First-principles data

Compound; Symmetry; Case; Functional; Remark; Result; experiment
LaNi4Au; P-6m2; -; GGA-PBEsol; -; "electronic density of states near the Fermi level (within about 0.2 eV) 0.979 states/eV per atom; spin polarization near the Fermi level -43.41 %; max. atomic spin moment ms 0.283 Bohr magnetons"; -
FeCrSi2; No. 4; -; rSCAN; -; "electronic density of states near the Fermi level (within about 0.2 eV) 0.558 states/eV per atom; spin polarization near the Fermi level -43.46 %; max. atomic spin moment ms 1.146 Bohr magnetons"; -
MnZn3; No. 65; -; GGA-PBE; not the ground state; "electronic density of states near the Fermi level (within about 0.2 eV) 0.604 states/eV per atom; average electron speed at the Fermi level 4.066 10⁵ m/s; spin polarization near the Fermi level -41.77 %; max. atomic spin moment ms 2.654 Bohr magnetons"; MnZn3 (α): ordered moment 2.5 μB (for Mn, neutron diffraction)
NbMoN2; No. 164; (0001) plane strained biaxially by +1.6%; RPBE; -; "electronic density of states near the Fermi level (within about 0.2 eV) 0.421 states/eV per atom; average electron speed at the Fermi level 5.569 10⁵ m/s"; -
CuAl7; C2/m; -2.4% biaxial strain in the (001) plane; r²SCAN; -; "electronic density of states near the Fermi level (within about 0.2 eV) 0.342 states/eV per atom; E(ε) − E(0) 10.65 meV per atom; mean in-plane stress (negative in compression) -4.427 GPa"; -
W2Mo; Fmmm; +1.5% uniaxial strain along [010], other dimensions held; GGA-PBEsol; -; "electronic density of states near the Fermi level (within about 0.2 eV) 0.503 states/eV per atom; average electron speed at the Fermi level 7.565 10⁵ m/s; E(ε) − E(0) 5.360 meV per atom; axial stress under uniaxial loading (tensile positive) 7.501 GPa"; -
LaPdInGa; Cmmm; -; GGA-PBEsol; -; electronic density of states near the Fermi level (within about 0.2 eV) 0.679 states/eV per atom; -
HfZrTiN3; No. 156; -; GGA-PBEsol; -; electronic density of states near the Fermi level (within about 0.2 eV) 0.337 states/eV per atom; -